Computed values

formula  symmetry  system  theory  remark  result
NbSSe  -  sheet  PBEsol  doubtful  vacuum work function 5.67 eV
Mg3SSeTe  P3m1, trigonal  -  PET-OMat-S (machine-learned potential)  -  elastic tensor component C<sub>44</sub> 11.75 GPa; ν (Hill average) 0.344; polycrystalline P-wave velocity 4.481 km s⁻¹; polycrystalline transverse sound velocity 2.185 km s⁻¹; Debye temperature Θ<sub>D</sub> from the average sound velocity 240.9 K
In<sub>4</sub>PN<sub>3</sub>  P-43m  -  r2SCAN  -  ΔE<sub>f</sub> -0.03 eV/atom
Zr<sub>3</sub>N<sub>2</sub>O<sub>3</sub>  Cmc2<sub>1</sub>  -1.5% biaxial strain in the (001) plane  PBE  -  average volume per atom 14.3 Å^3/atom
SnYSbTe<sub>4</sub>  -  freestanding sheet  PBE  -  computed energy gap 0.61 eV
3R-MoSSe  R3m  -2% uniaxial strain along [11-20]  rev-vdW-DF2  -  average volume per atom 19.2 Å^3/atom
B<sub>5</sub>P<sub>3</sub>As<sub>2</sub>  R3m  -3% uniaxial strain along [0001]  PET-OMAD-S (machine-learned potential)  -  average volume per atom 12.1 Å^3/atom
VMn<sub>5</sub>Co<sub>4</sub>  P4/mmm  -  PBEsol  doubtful  average volume per atom 11.2 Å^3/atom